| Formula | Case | Theory | Remark | Result |
|---|---|---|---|---|
| otherwise hydrogen-covered silicon (001)-(2×1) surface with SB steps in the rebonded configuration | reaction SiHCl3(g) → SiHCl2* + Cl* (dissociative adsorption) at the two atoms of the upper terrace's last dimer (bare Si and bare Si), 4.73 nm² surface cell | HSE06-D3(BJ)//r²SCAN+rVV10 | not checked against measurements; a bare dimer is flat rather than buckled in some state | adsorption energy before reaction (negative if bound) -0.50 eV; reaction energy with the separated reactants as the zero of energy, to the product -2.53 eV |
| α-cristobalite SiO2(101) with 4.9 single silanols per nm² | reaction O-SiH3* + NH3 → O-SiH2(NH2)* + H2 (co-reactant's ligand exchange; following O-H* + SiH3(NiPr2) → O-SiH3* + HNiPr2; the grafted Si is bonded to one O of the surface), 1.63 nm² cell | HSE06-D3(BJ)//r²SCAN+rVV10 | not checked against measurements | adsorption energy before reaction (negative if bound) -0.71 eV; reaction energy ΔE, separated reactants → separated products -0.83 eV; reaction energy ΔE, separated reactants → adsorbed products (before desorption) -0.92 eV; desorption energy of the gaseous product 0.08 eV |